{"compound": "Si dangling bond back-bonded to two Si and one O near the HfSiO4/Si(001) interface", "system": "0.6 Å into the Si from interface 2, the lower (001) face of Si against HfSiO4, total charge 0, reaction: Si• + HF → Si-F + H", "method": "HSE06", "remark": "one path at one site in one model; the released atom ends up bonded, not free; an end point may not be fully relaxed; more than one step, with one saddle converged; the path dips below its start; not checked against measurements", "forward activation energy [eV]": 1.18}
{"compound": "AlAs", "space_group": "F-43m", "system": "in tension along [100], other stresses relaxed", "method": "RPBE", "remark": "not checked against measurements", "critical engineering strain εc at peak tensile stress [%]": 32.5}
{"compound": "interstitial Li atom in amorphous SiOC with 9% C and no H", "system": "+1 charge state, average over supercells", "method": "HSE06 on r2SCAN geometries", "remark": "not checked against measurements; the glass is a bond-switching model", "energy barrier to migrate 10 Å from the most stable site [eV]": 0.80}
{"compound": "Cr2B", "space_group": "I4/mcm", "system": "r2SCAN structure", "method": "LAK + Boltzmann transport with a constant mean free path", "remark": "the same calculation in r2SCAN missed its lab check; the lattice has imaginary phonons at 295 K in one or more functionals; a component's sign depends on the scattering that is assumed; so anisotropic that a polycrystal's value can lie far from the mean", "ordinary low-field Hall coefficient RH for B ∥ a at 295 K (negative for electrons) [×10⁻¹⁰ m³/C]": -3.14, "ordinary Hall resistivity per unit field ρH/B at 295 K for weak B along c (negative for electron-like conduction) [×10⁻¹⁰ m³/C]": -0.527, "direction-averaged ordinary low-field Hall coefficient RH at 295 K (negative for electrons) [×10⁻¹⁰ m³/C]": -2.27}
{"compound": "Si0.5Ge0.5(100)-(2×1), with one Cl on each dimer atom", "system": "recoil ejection of Cl from the surface, kick along the outward normal to the Cl atom, which has 1 Cl-Si bond to the surface and lies 0.11 Å below the highest atom, 1.22 nm² cell at 0 K, one trajectory after a recoil of 5.278 eV", "method": "r2SCAN molecular dynamics", "net potential-energy increase ΔEp after 10.02 fs [eV]": 0.99, "net potential-energy increase ΔEp after 22.23 fs [eV]": 2.22, "net potential-energy increase ΔEp after 37.58 fs [eV]": 3.29, "net potential-energy increase ΔEp after 58.19 fs [eV]": 4.15, "net potential-energy increase ΔEp after 82.04 fs [eV]": 4.30}
{"compound": "a-In–Ga–Zn–O with cation ratio In:Ga:Zn = 3:1:2", "system": "Zn atom (bonded to 4 O; 2.35 Å from the defect) at interstitial H (charge +1; as a hydroxyl; nearest metals Zn at 2.3 Å, Zn at 2.3 Å, Zn at 2.5 Å, In at 2.6 Å and In at 2.7 Å)", "method": "LAK on r2SCAN geometries", "remark": "such values missed their lab check; a learned potential made the glass; the sign means little, as η is near 1", "zinc-67 quadrupolar coupling C_Q [MHz]": -23.6}
{"compound": "amorphous Si3N4 with 4.3 NH2 and 4.3 NH per nm²", "system": "reaction NH2* + tBuCOOH → O2CtBu* + NH3 (tBuCOOH = pivalic acid), 1.16 nm² cell, gas at 10 Pa", "method": "transition-state theory on r2SCAN+rVV10", "remark": "this method missed its lab check on sticking probabilities; its edge-sharing tetrahedra may be unusually reactive; one patch of a glass that a learned potential made; the slab has a lower form", "common logarithm of the net per-site reaction rate in s⁻¹ at 150 °C, competition from other reactions ignored": 1.5, "common logarithm of the net per-site reaction rate in s⁻¹ at 250 °C, competition from other reactions ignored": 1.1, "common logarithm of the net per-site reaction rate in s⁻¹ at 350 °C, competition from other reactions ignored": 0.9, "common logarithm of the net per-site reaction rate in s⁻¹ at 450 °C, competition from other reactions ignored": 0.7}
{"compound": "C14 Laves phase ZrRu2", "system": "at the r2SCAN equilibrium geometry", "method": "PBEsol", "Sharvin conductance per unit area through the (0001) plane [×10¹⁵ S/m²]": 0.567, "Sharvin conductance per unit area through the (10-10) plane [×10¹⁵ S/m²]": 0.457, "Sharvin conductance per unit area through the (11-20) plane [×10¹⁵ S/m²]": 0.463, "Sharvin conductance per unit area through the (10-11) plane [×10¹⁵ S/m²]": 0.508}
{"compound": "(Y, Cl) co-doped rutile TiO2 with 1 Y replacing Ti and 1 Cl replacing O in 8 formula units", "system": "lowest-energy configuration found, relaxed to zero stress, space group Cm, parent rutile axes with a ≤ b", "method": "PBEsol on r2SCAN+rVV10 geometries", "remark": "not checked against measurements; its symmetry isn't settled", "average Born effective charge of Ti along the a axis [e]": 5.44, "mean Born charge of titanium in the b direction [e]": 5.45, "site-averaged BEC of Ti along c [e]": 6.28, "average Born effective charge of Y along the a axis [e]": 4.26, "mean Born charge of yttrium in the b direction [e]": 4.26, "site-averaged BEC of Y along c [e]": 5.54}
{"compound": "ZnInGaO4", "space_group": "R3m", "system": "Sc on Ga's site", "method": "r2SCAN", "Sc–O nearest-neighbour bond length for charge 0 [Å]": 2.00, "Sc off-site displacement, q = 0 [Å]": 0.02}
{"compound": "LaRhAs", "space_group": "I41md", "system": "r2SCAN structure", "method": "LAK + Boltzmann transport with a constant mean free path", "remark": "not checked against measurements", "[ρ(B) − ρ(0)]/ρ(0) (orbital, B ⊥ J, mean of three axes, Bλ = 100 T nm) [%]": 1.4, "[ρ(B) − ρ(0)]/ρ(0) (orbital, B ⊥ J, mean of three axes, Bλ = 1000 T nm) [%]": 40, "orbital magnetoresistance with field parallel to current (average of three axes, B times mean free path = 100 T nm) [%]": 0.39, "orbital magnetoresistance with field parallel to current (average of three axes, B times mean free path = 1000 T nm) [%]": 10}
{"compound": "gaseous Mg(OAc)2", "system": "name: bis(acetato)magnesium", "method": "ωB97X-D3(BJ)", "Hirshfeld charge of the magnesium atom [e]": 0.67, "Hirshfeld charge on each acetato ligand [e]": -0.33}